Computed values

| Crystal | Space group | Method | Largest local moment [Bohr magnetons] | Saturation magnetic polarisation Js [T] | Magnitude of the spin polarization at the Fermi level [%] | Energy of the lowest non-ferromagnetic order relative to the ferromagnetic state [meV per magnetic atom] |
|---|---|---|---|---|---|---|
| Fe4Co | I4/mmm | r²SCAN | 2.90 | 2.51 | 39 | 151 |
| Ru8Ir | I4/mmm | r²SCAN | 0.91 | 0.70 | 12 | 29 |